compound	symmetry	case	theory	remark	result
HfNbN2	No. 123	-	DFT-r2SCAN	-	density of states within about 0.2 eV of the Fermi energy 0.416 states/eV per atom; mean Fermi speed 8.709 10⁵ m/s
kappa-Fe3AlC	Pm-3m	-	rev-vdW-DF2	-	density of states within about 0.2 eV of the Fermi energy 1.003 states/eV per atom; degree of spin polarisation around E_F -53.72 %; maximum spin magnetic moment on a single atom 1.065 μ_B
Cd3Se2Te	No. 139	-	DFT-PBEsol	-	density of states within about 0.2 eV of the Fermi energy 0.254 states/eV per atom
ordered HgS0.5Te0.5	No. 160	-0.75% uniaxial strain along [11-20]	DFT-PBEsol	-	density of states within about 0.2 eV of the Fermi energy 0.075 states/eV per atom
SbVTe4	No. 187	-	SCAN	-	density of states within about 0.2 eV of the Fermi energy 0.375 states/eV per atom; degree of spin polarisation around E_F 20.12 %; maximum spin magnetic moment on a single atom 1.354 μ_B
Bi2FeAlO6	C2/m	-	PBE+U	doubtful: the result may owe much to the strain of another method's geometry	density of states within about 0.2 eV of the Fermi energy 0.027 states/eV per atom; degree of spin polarisation around E_F 37.67 %; maximum spin magnetic moment on a single atom 4.222 μ_B
ordered Si0.125Ge0.875	No. 8	+2% biaxial strain in the (010) plane, other dimensions held	GFN1-xTB (tight binding)	-	density of states within about 0.2 eV of the Fermi energy 0.040 states/eV per atom; E(ε) − E(0) 9.320 meV per atom; mean biaxial stress (tension positive) 2.949 GPa
Au4InAs	No. 216	-	WC	doubtful	density of states within about 0.2 eV of the Fermi energy 0.363 states/eV per atom